Compound & Space group & Functional & Density [g/cm³] & Energy above competing phases [meV/atom] & Cohesive energy [eV/atom] \\
\hline
Si2(CN2)N2 & Aea2 & r2SCAN meta-GGA & 2.24 & 84 & 5.92 \\
F2 H1 O1 Sc1 & Pmc21, orthorhombic & r2SCAN meta-GGA & 2.63 & 13 & 5.42 \\